Calculations on a surface Ir atom (bonded to 9 Ir, and to I of the adsorbate; 1.2 Å below the adsorbate-free surface's top heavy atom; one of 4 alike) beside reacted HfI4 (split into HfI3 (on Ir and O) and I (on Ir)) on 0.25 ML O(fcc)/Ir(111)-(2×2) (coverage 0.98 per nm²) with r²SCAN+rVV10 (remark: other products may be lower) yield a lower end of the Ir–Ir bond-length range of 2.68 angstrom, a longest Ir–Ir bond length of 2.75 angstrom and an Ir–I(ads) bond length of 2.67 angstrom.

With ωB97X-D3(BJ), we obtain for gaseous MoO2Cl⁻ (triplet, anion of: chlorodioxomolybdenum) (remark: a ground state's spin is unsure) a Hirshfeld charge on Mo of 0.48 e, a partial charge per O atom (Hirshfeld) of -0.53 e, a Hirshfeld charge on Cl of -0.43 e, a Hirshfeld N$_α$ − N$_β$ for the Mo atom of 1.80, a Hirshfeld spin population on each O atom of 0.05 and a Hirshfeld N$_α$ − N$_β$ for the Cl atom of 0.10.

With r²SCAN on HSE06 geometries, we obtain for a C$_{\mathrm{O}}$-V$_{\mathrm{O}}$ pair in monoclinic ordered Hf$_{0.5}$Zr$_{0.5}$O$_2$ (Pc, No. 7) (polar orthorhombic phase, Hf and Zr in alternate (001) planes, charge +3, spin 1/2, on the O site with 1 Hf and 2 Zr at a mean 2.11 Å and the O site with 2 Hf and 1 Zr at a mean 2.11 Å, about C1 symmetry, nucleus: Zr with 7 O at 2.09 to 2.29 Å, 3.18 Å from the atom with the most spin) a C$_Q$(⁹¹Zr) of 22.3 MHz and an integrated spin magnetization in the atom's Voronoi volume of 0.011 electrons.

Calculations on CH3CH2SH on pristine In$_{0.5}$Ga$_{0.5}$As(110) (coverage 0.69 per nm², intact) with HSE06-D3//r²SCAN+rVV10 (remark: the same calculation in r2SCAN+rVV10 missed its lab check; the alloy is an ordered stand-in) yield a ΔE$_{ads}$ (negative means binding) of -1.16 eV.

With RPBE, we obtain for Cl substituting for Al at the Σ5 (310)[001] symmetric tilt grain boundary in CsCl-type NiAl (one solute atom per 0.78 nm²) (remark: not checked against measurements; a lower, rearranged form isn't counted) a Rice-Wang ΔW$_{sep}$ per solute, most favorable free-surface site on either side of the fracture (< 0 embrittling) of -3.15 eV.

Calculations on the reaction Ru(tmm)(CO)3 → C7H5O3Ru* + H* (by C-H scission; Ru(tmm)(CO)3 = tricarbonyl(trimethylenemethane)ruthenium) at a full inhibitor layer of CF3COOH (bound by CF3COOH → C2O2F3* + ½ H2; 6.3 per nm²) on bare Ru(0001) (1.57 nm² cell, gas at 10 Pa) with transition-state theory on r²SCAN+rVV10 (remark: not checked against measurements; a surface atom is drawn up, over an unknown barrier; from a constrained structure, not a true saddle; the final products' energy is unknown; the inhibitors move aside, over an unknown barrier; with estimated vibrations) yield a log10 of net reaction events per site per second at 150 °C, disregarding competing reactions of -79.0, a log10 of net reaction events per site per second at 250 °C, disregarding competing reactions of -64.1 and a log10 of net reaction events per site per second at 350 °C, disregarding competing reactions of -54.0.

With r²SCAN+rVV10, we obtain for the P21/c monoclinic phase of HfO$_2$ with Ca dopants at 6.25% of cation sites and charge-neutralizing O vacancies at 3.12% of sites (stress-free, one quasi-random Hf30Ca2O62 cell) (remark: not checked against measurements) a bulk modulus K (VRH) of 204 GPa and a Hill average of the shear modulus, μ$_H$ of 94 GPa.

With LAK on r²SCAN geometries, we obtain for an O atom (bonded to 2 In and 1 Ga at 1.83 to 2.28 Å) in amorphous In-Ga-Zn oxide (In:Ga:Zn = 3:1:2) (defect-free, quenched sample 7) (remark: such values missed their lab check; a learned potential made the glass) a ¹⁷O quadrupole coupling constant (C_Q) of 4.45 MHz.

Calculations on gaseous B(CF3)3⁻ (doublet, anion of: tris(trifluoromethyl)borane) with ωB97X-D3(BJ) yield a r(B-C) (center to ligand) of 1.595 angstrom and a C–B–C angle of 119 degrees.

With r²SCAN, we obtain for wurtzite-structure GaN containing 16.7 at.% calcium and 16.7 at.% silicon relative to total cations ((0001) film at +2% biaxial strain, one quasi-random Ga32Ca8Si8N48 cell) (remark: not checked against measurements) an open-circuit longitudinal sound velocity along the c axis of 7.41 km/s.

With scalar-relativistic PBE0, we obtain for a single gas-phase pair of neutral Sc and La atoms (lowest electronic state found, relative to the separate atoms) (remark: not checked against measurements) an energy relative to the separated atoms at R = 0.3 Å of 7555.0 eV, an energy relative to the separated atoms at R = 0.35 Å of 5102.5 eV, an energy relative to the separated atoms at R = 0.4 Å of 3596.6 eV, an energy relative to the separated atoms at R = 0.45 Å of 2620.5 eV, an energy relative to the separated atoms at R = 0.5 Å of 1919.9 eV and an energy relative to the separated atoms at R = 0.6 Å of 1052.1 eV.

With r²SCAN+rVV10, we obtain for MoCl$_5$ adsorbed at the bare (110) facet of RuAl (coverage 1.00 per nm², intact) (remark: at best metastable, as a reacted form is lower in r2SCAN+rVV10) a shortest Mo-Al bond length between adsorbate and surface of 2.58 angstrom, a shortest Cl-Ru bond length between adsorbate and surface of 2.37 angstrom and a largest Δr(Mo–Cl) upon adsorption of 0.223 angstrom.

Calculations on the dication [Y(C$_5$H$_7$O$_2$)(H$_2$O)$_6$]²⁺ in water (dodecahedral, singlet, ligand bound by 2 carbonyl O; ligand, in any protonation state: acetylacetonate) with B3LYP-D4/C-PCM with no outer waters yield a shortest bond length from Y to the ligand's carbonyl O of 2.262 Å, a longest bond length from Y to the ligand's carbonyl O of 2.291 Å, a shortest Y–O(aqua) bond length of 2.413 angstrom and a longest Y–OH2 bond length of 2.451 angstrom.

Calculations on N_O in amorphous Ga-Zn oxide (Ga:Zn = 2:1) (at an O site originally bonded to Ga at 1.84 Å, Ga at 1.86 Å, Ga at 1.87 Å) with HSE (remark: a learned potential made the glass; not checked against measurements, and a related check on crystals missed; a single hole may be bound too weakly; one site in one model) yield a (0/+1) CTL below the CBM of 1.50 eV, a (-1/0) CTL below the CBM of 1.69 eV, a (0/+1) CTL above the VBM of 1.80 eV and a (-1/0) CTL above the VBM of 1.62 eV.

Calculations on a Zn atom (bonded to 4 O; 2.41 Å from the defect) at interstitial H (charge -1; as a hydroxyl; nearest metals Zn at 2.4 Å, Ga at 2.5 Å, In at 2.5 Å, In at 3.0 Å and Ga at 3.2 Å) in amorphous In-Ga-Zn oxide (In:Ga:Zn = 2:2:1) with HSE06 on r²SCAN geometries (remark: such values missed their lab check; a learned potential made the glass; it may ionize in a larger cell; metals trap two of the electrons, and in HSE06 such forms are almost never as stable as charge +1) yield a ⁶⁷Zn quadrupolar coupling constant C_Q of -24.6 MHz.

With r²SCAN on r²SCAN+rVV10 geometries, we obtain for the 2H polytype of WSe$_2$ (P63/mmc) with phosphorus replacing 6.25% of the selenium (2.0×10²¹ dopant atoms per cm³) (bulk layered crystal, periodic array of neutral dopants, at the undoped r2SCAN+rVV10 lattice, no spin-orbit coupling) (remark: the same calculation in HSE06 missed its lab check) a computed host band gap change from the same number of free holes alone (jellium countercharge, no dopant atoms) of 0.015 eV.

With LAK on r²SCAN geometries, we obtain for a Ga atom (neighbours O at 1.84, 1.85, 1.89 and 1.89 Å; nearest metal Zn at 2.76 Å; 3.62 Å from the defect) at interstitial H (charge 0; as H on metal; nearest metals Zn at 1.8 Å, Zn at 1.9 Å, Zn at 3.0 Å, Ga at 3.2 Å and Zn at 3.3 Å) in amorphous Ga-Zn-O with Ga:Zn = 1:1 (remark: a learned potential made the glass; the structure isn't a minimum in HSE06; the isotropic part lacks core polarization; this form is never the stable one in HSE06) an A$_{iso}$(⁶⁹Ga) of -24.2 MHz, a ⁶⁹Ga hyperfine tensor principal component with the smallest absolute value of -22.7 MHz, a ⁶⁹Ga hyperfine tensor eigenvalue of second-largest magnitude of -24.4 MHz and a principal value of A(⁶⁹Ga) with the largest magnitude of -25.4 MHz.

Calculations on the etch step (*O)2(*S)SiF + HCl(g) → (*O)(*S)SiClF + *OH (HCl breaking the Si-O back bond; S in place of one of the site's O neighbours) on α-cristobalite SiO$_2$(101) with a single-silanol density of 4.9 × 10^14 cm⁻² (1.63 nm² cell) with transition-state theory on HSE06-D3(BJ)//r²SCAN+rVV10 (remark: r2SCAN+rVV10 missed its lab check on barriers) yield a base-10 logarithm of the forward rate per unoccupied site in s⁻¹, from the gas at 1 Torr, 25 °C of -18.6, a base-10 logarithm of the forward rate per unoccupied site in s⁻¹, from the gas at 1 Torr, 250 °C of -9.6, a base-10 logarithm of the forward rate per unoccupied site in s⁻¹, from the gas at 1 Torr, 600 °C of -4.8, a common logarithm of the elementary-step rate constant in s⁻¹ at 25 °C, referenced to the adsorbed state of -13.9, a common logarithm of the elementary-step rate constant in s⁻¹ at 250 °C, referenced to the adsorbed state of -2.8 and a common logarithm of the elementary-step rate constant in s⁻¹ at 600 °C, referenced to the adsorbed state of 3.2.

With CCSD(T)//ωB97X-D3(BJ), we obtain for the gas-phase ion-pair formation e⁻ + TaEtCl → TaCl⁻ + C2H5⁺ + e⁻ (remark: not checked against measurements; a ground state's spin is unsure; spin-contaminated) a thermochemical threshold at 0 K of 10.08 eV.

Calculations on the gas-phase dissociation MnMe(CO)⁻ → MnMe⁻ + CO with ωB97M-V//ωB97X-D3(BJ) (remark: not checked against measurements; spin-contaminated) yield a reaction energy for dissociation at 0 K of 0.53 eV.

With HSE06-D3(BJ)//r²SCAN+rVV10, we obtain for the reaction PH3(g) → PH2* + H* (dissociative adsorption) at two neighbouring atoms of a step's edge (bare Si and bare Si) on H-covered Si(001)-(2×1) with unrebonded SB step edges, apart from the reacting sites (4.73 nm² cell) (remark: not checked against measurements) a binding energy before reaction (negative if bound) of -1.14 eV and a reaction energy from separated reactants to product of -2.58 eV.

Calculations on the gas-phase reaction SiH3(OiPr) → SiH4 + Me2CO with CCSD(T)//PBE0-D3(BJ) (remark: not checked against measurements) yield a heat of reaction at 298 K (ΔH, negative if exothermic) of 134.1 kJ mol⁻¹.

Calculations on the gas-phase dissociative electron attachment e⁻ + InMe3(PMe3) → InMe2(PMe3)⁻ + CH3 with B2GP-PLYP-D3(BJ)//ωB97X-D3(BJ) (remark: not checked against measurements) yield a thermochemical threshold at 0 K of 1.96 eV.

With ωB97X-D3(BJ), we obtain for gaseous HfH2 (name: hafnium dihydride) a r(Hf-H) (center to ligand) of 1.850 angstrom and a H–Hf–H angle of 127 degrees.